Simulation summary

Calculations on the band of the Si-O stretch of O bonded to Hf and Si (mixed with the Hf-O stretch of O bonded to Hf and Si; one mode per cell) at the reacting site before the step O-HfCl3* + MeNH2 → O-HfCl2(NHMe)* + HCl (earlier: HfCl4 binds at O-H and loses Cl as HCl) on (101) surface of α-cristobalite SiO2 with 4.9 Q³ silanols/nm² (1.6 nm² cell) with PBEsol yield an avg. bond length (stretching bonds) of 1.629 angstrom.

With r2SCAN+rVV10, we obtain for the band of the Si-O stretch of OH bonded to Si (4 modes per cell) at the reacting site after the step O-H* + SiMe3(NMe2) → O-SiMe3* + HNMe2 on Si(111)–OH at 100% coverage of the Si atop sites (1.2 nm² cell) (remark: an idealized termination; the product may have lower forms) an avg. bond length (stretching bonds) of 1.674 angstrom and a Cartesian IFC between the bonded atoms in the bond direction of 22.3 eV/Å².

With PBEsol, we obtain for the band of the Si-N stretch of NH2 bonded to Hf and Si (one mode per cell) at the reacting site before the step N-Hf(NH2)(NEtMe)2* + NH3 → N-Hf(NH2)2(NEtMe)* + HNEtMe (earlier: Hf(NEtMe)4 binds at N-H and loses NEtMe as HNEtMe, then NH3 replaces the grafted group's NEtMe with NH2, releasing HNEtMe) on β-Si3N4(0001) with 6.0 NH2/nm² and 6.0 NH/nm² (1.5 nm² cell) an avg. bond length (stretching bonds) of 1.764 angstrom.

With r2SCAN+rVV10, we obtain for the band of the antisymmetric C-H stretch of CH2 bonded to C and three Ru (one mode per cell) at the reacting site before the step ZnEt* → Zn* + Et* (earlier: ZnEt2 dissociates at its bond to Et) on bare Ru(0001) (1.0 nm² cell) an avg. bond length (stretching bonds) of 1.154 angstrom and a Cartesian IFC between the bonded atoms in the bond direction of 17.0 eV/Å².